First-principles data

Crystal; System; Functional; Remark; Transition level below conduction band (+1/-1, between each charge's most stable site) [eV]
H at an interstitial site in amorphous InGaZnO4 formed by cooling at 270 K/ps; mean over samples; DFT (r2SCAN); "a learned potential made the glass; not checked against measurements; the RPA puts such levels lower in energy; some of its traps are shallow in r2SCAN, and may ionise in a larger cell"; -0.64